DFT results

ωB97M-V/SMD//B3LYP-D4 predicts that the aqueous reaction H2O + SiH(GeH3)2(SiH3) → SiH(OH)(GeH3)2 + SiH4 (undissociated molecules at 1 mol/L in pure water, no explicit solvent) (remark: checked against only a few measurements) has a reaction Gibbs energy Δ_rG at 25 °C of -63.8 kJ/mol and an electronic energy of reaction of -46.5 kJ/mol.

r2SCAN-D4/SMD//B3LYP-D4 gives the reaction CH3C(O)OOH + SiH2(OH)(SiH2SiH3) → CH3COOH + SiH2(OH)(OSiH2SiH3) in aqueous solution (undissociated molecules at 1 mol/L in pure water, no explicit solvent) (remark: checked against only a few measurements) a reaction Gibbs energy Δ_rG at 25 °C of -504.4 kJ/mol.

DLPNO-CCSD(T)/CBS//B3LYP-D4 plus ωB97M-V/SMD solvation gives the aqueous reaction H2O + Si(OH)3(OP(O)(OH)2) → H3PO4 + Si(OH)4 (undissociated molecules at 1 mol/L in pure water, no explicit solvent) (remark: checked against only a few measurements) a reaction Gibbs energy Δ_rG at 25 °C of -5.8 kJ/mol.

PBE0-D3(BJ)/SMD//B3LYP-D4 predicts that the reaction in water from reactants H3PO4 and GeH(OH)(GeH3)2 to products H2O and P(O)(OH)2(OGeH(GeH3)2) (undissociated molecules at 1 mol/L in pure water, no explicit solvent) (remark: checked against only a few measurements) has a reaction Gibbs energy Δ_rG at 25 °C of -13.5 kJ/mol.

r2SCAN-D4/SMD//B3LYP-D4 predicts that the reaction CH3C(O)OOH + GeH(OH)(SiH3)2 → CH3COOH + GeH(OH)(SiH3)(OSiH3) in aqueous solution (undissociated molecules at 1 mol/L in pure water, no explicit solvent) (remark: checked against only a few measurements) has a reaction Gibbs energy Δ_rG at 25 °C of -431.3 kJ/mol.

LC-ωPBE-D3(BJ)/SMD//B3LYP-D4 predicts that the aqueous reaction Si(CH3)3(NHSi(NH2)3) + HF → Si(CH3)3(NH2) + SiF(NH2)3 (undissociated molecules at 1 mol/L in pure water, no explicit solvent) (remark: checked against only a few measurements; the continuum hydrates HF too weakly) has a reaction Gibbs energy Δ_rG at 25 °C of -83.0 kJ/mol.

PBE0-D3(BJ)/SMD//B3LYP-D4 gives the aqueous reaction SiF3(NH2) + H3PO4 → NH3 + SiF3(OP(O)(OH)2) (undissociated molecules at 1 mol/L in pure water, no explicit solvent) (remark: checked against only a few measurements) a reaction Gibbs energy Δ_rG at 25 °C of -5.2 kJ/mol.

r2SCAN-D4/SMD//B3LYP-D4 predicts that the reaction HCl + GaCl2(AsH2)(H2O) → AsH3 + GaCl3(H2O) in aqueous solution (undissociated molecules at 1 mol/L in pure water, no explicit solvent) (remark: checked against only a few measurements) has a reaction Gibbs energy Δ_rG at 25 °C of -55.1 kJ/mol.

r2SCAN-D4/SMD//B3LYP-D4 gives the aqueous reaction HF + SiH(SiH3)(OSiH3)2 → SiF(SiH3)(OSiH3)2 + H2 (undissociated molecules at 1 mol/L in pure water, no explicit solvent) (remark: checked against only a few measurements; the continuum hydrates HF too weakly) a reaction Gibbs energy Δ_rG at 25 °C of -133.7 kJ/mol.

LC-ωPBE-D3(BJ)/SMD//B3LYP-D4 predicts that the aqueous reaction HF + Ga(OH)2(PH2)(H2O) → PH3 + GaF(OH)2(H2O) (undissociated molecules at 1 mol/L in pure water, no explicit solvent) (remark: checked against only a few measurements; the continuum hydrates HF too weakly) has a reaction Gibbs energy Δ_rG at 25 °C of -59.2 kJ/mol.

ωB97M-V/C-PCM//B3LYP-D4 predicts that the aqueous reaction B(NH2)2(NHB(OH)2) + H3PO4 → B(NH2)3 + P(O)(OH)2(OB(OH)2) (undissociated molecules at 1 mol/L in pure water, no explicit solvent) (remark: checked against only a few measurements) has a reaction Gibbs energy Δ_rG at 25 °C of -22.5 kJ/mol.

PBE0-D3(BJ)/SMD//B3LYP-D4 gives the reaction HF + GeH2(OH)(GeH3) → H2O + GeH2F(GeH3) in aqueous solution (undissociated molecules at 1 mol/L in pure water, no explicit solvent) (remark: checked against only a few measurements; the continuum hydrates HF too weakly) a reaction Gibbs energy Δ_rG at 25 °C of -31.3 kJ/mol.

ωB97M-V/C-PCM//B3LYP-D4 gives the aqueous reaction HF + H7F2N3Si3 (SMILES F[Si]1(F)N[SiH2]N[SiH2]N1) → SiF3(NHSiH2NHSiH2NH2) (undissociated molecules at 1 mol/L in pure water, no explicit solvent) (remark: checked against only a few measurements) a reaction Gibbs energy Δ_rG at 25 °C of -42.2 kJ/mol.

r2SCAN-D4/SMD//B3LYP-D4 gives the aqueous reaction Si(OH)3(C≡CH) + HF → C2H2 + SiF(OH)3 (undissociated molecules at 1 mol/L in pure water, no explicit solvent) (remark: checked against only a few measurements; the continuum hydrates HF too weakly) a reaction Gibbs energy Δ_rG at 25 °C of -102.7 kJ/mol.

r2SCAN-D4/SMD//B3LYP-D4 gives the aqueous reaction HF + GeH2F(GeH3) → GeH2F2 + GeH4 (undissociated molecules at 1 mol/L in pure water, no explicit solvent) (remark: checked against only a few measurements; the continuum hydrates HF too weakly) a reaction Gibbs energy Δ_rG at 25 °C of -40.9 kJ/mol.

DLPNO-CCSD(T)/CBS//B3LYP-D4 plus ωB97M-V/SMD solvation predicts that the reaction in water with HF and SiF3(OS(O)2(OH)) as reactants and SiF4 and H2SO4 as products (undissociated molecules at 1 mol/L in pure water, no explicit solvent) (remark: checked against only a few measurements; the continuum hydrates HF too weakly) has a reaction Gibbs energy Δ_rG at 25 °C of -62.6 kJ/mol.

ωB97M-V/C-PCM//B3LYP-D4 predicts that the aqueous reaction HF + [Si(OH)(BH3)(SiH3)2]⁻ → [SiF(OH)(BH3)(SiH3)]⁻ + SiH4 (undissociated molecules at 1 mol/L in pure water, no explicit solvent) (remark: ωB97M-V favors borates' fluorination far too much, to judge by measurements; continuum solvation is poor at so high a charge) has a reaction Gibbs energy Δ_rG at 25 °C of -150.0 kJ/mol.

ωB97M-V/C-PCM//B3LYP-D4 gives the reaction H2O2 + GeCl(OH)2(OGeH3) → GeCl(OH)2(OOH) + GeH3(OH) in aqueous solution (undissociated molecules at 1 mol/L in pure water, no explicit solvent) (remark: checked against only a few measurements) a reaction Gibbs energy Δ_rG at 25 °C of 22.8 kJ/mol.

PBE0-D3(BJ)/SMD//B3LYP-D4 gives the aqueous reaction H7FO12Si8 (SMILES F[Si]12O[SiH]3O[SiH]4O[SiH]5O[SiH](O3)O[SiH](O[SiH](O5)O[SiH](O4)O1)O2) + H2O → H9FO13Si8 (SMILES O[SiH]1O[SiH]2O[SiH]3O[SiH](O1)O[SiH]1O[SiH](O3)O[SiH](O2)O[Si](O)(F)O1) (undissociated molecules at 1 mol/L in pure water, no explicit solvent) (remark: checked against only a few measurements) a reaction Gibbs energy Δ_rG at 25 °C of 16.9 kJ/mol.

DLPNO-CCSD(T)/CBS//B3LYP-D4 plus ωB97M-V/SMD solvation gives the aqueous reaction Si(CH3)(OSiH3)3 + HF → SiF(CH3)(OSiH3)2 + SiH3(OH) (undissociated molecules at 1 mol/L in pure water, no explicit solvent) (remark: checked against only a few measurements; the continuum hydrates HF too weakly) a reaction Gibbs energy Δ_rG at 25 °C of -29.7 kJ/mol.

DLPNO-CCSD(T)/CBS//B3LYP-D4 plus ωB97M-V/SMD solvation gives the aqueous reaction H2O2 + GeCl(OH)3 → HCl + Ge(OH)3(OOH) (undissociated molecules at 1 mol/L in pure water, no explicit solvent) (remark: checked against only a few measurements) a reaction Gibbs energy Δ_rG at 25 °C of 44.6 kJ/mol.

r2SCAN-D4/SMD//B3LYP-D4 gives the reaction HF + Si2H6 → SiH2F(SiH3) + H2 in aqueous solution (undissociated molecules at 1 mol/L in pure water, no explicit solvent) (remark: checked against only a few measurements; the continuum hydrates HF too weakly) a reaction Gibbs energy Δ_rG at 25 °C of -85.2 kJ/mol.

ωB97M-V/SMD//B3LYP-D4 predicts that the reaction NH3 + GeH2(GeH3)2 → GeH4 + GeH2(NH2)(GeH3) in aqueous solution (undissociated molecules at 1 mol/L in pure water, no explicit solvent) (remark: checked against only a few measurements) has a reaction Gibbs energy Δ_rG at 25 °C of 37.1 kJ/mol and an electronic energy of reaction of 46.2 kJ/mol.

LC-ωPBE-D3(BJ)/SMD//B3LYP-D4 gives the reaction HF + GeHF2(SiH3) → GeHF3 + SiH4 in aqueous solution (undissociated molecules at 1 mol/L in pure water, no explicit solvent) (remark: checked against only a few measurements; the continuum hydrates HF too weakly) a reaction Gibbs energy Δ_rG at 25 °C of -40.2 kJ/mol.